initially clean Al(111) with 21.8 O atoms added per nm², recoil ejection of AlO from the surface, single trajectory, E_recoil = 15.28 eV, whole-group kick of AlO (shared ligands counted) outward along the normal, 4 Al-Al + 3 Al-O + 2 O-Al anchoring bonds, Al depth 0.66 Å below the highest atom, 0.83 nm² cell at 0 K
functional: r2SCAN molecular dynamics
max. AlO restoring force: 5.23 eV/Å
upward displacement of the AlO at maximum restoring force: 1.59 Å
off-normal angle of the AlO trajectory as it gets clear of the surface: 15 degrees
in-plane translational energy of AlO on leaving the surface: 0.09 eV
internal kinetic energy E_kin,int of AlO on clearing the surface: 0.34 eV
lattice kinetic energy as the departing AlO clears the slab: 1.77 eV